Simulation summary

[r2SCAN ΔSCF on r2SCAN+rVV10 geometries] hydroxylated α-Al2O3(0001), with 15.3 bridging OH per nm², N atom (in C7H11NZr; bonded to 2 C and Zr; accepting an H bond from O) of the adsorbed product of the step O-H* + O-Zr(C5H5)(NMe2)2* → (O)2Zr(C5H5)(NMe2)* + HNMe2 (earlier: ZrCp(NMe2)3 binds at O-H and loses NMe2 as HNMe2), coverage 0.73 per nm² (remark: not checked against measurements; the product may have lower forms): N 1s BE shift relative to the average over 3 N atoms with 2 C and one Zr neighbor in free ZrCp(NMe2)3 molecules = -1.27 eV, initial-state part of the N 1s shift (relative to N bonded to 2 C and Zr in gaseous ZrCp(NMe2)3, a mean over 3 such atoms) = -0.72 eV, final-state (screening) part of the N 1s shift (relative to N bonded to 2 C and Zr in gaseous ZrCp(NMe2)3, a mean over 3 such atoms) = -0.55 eV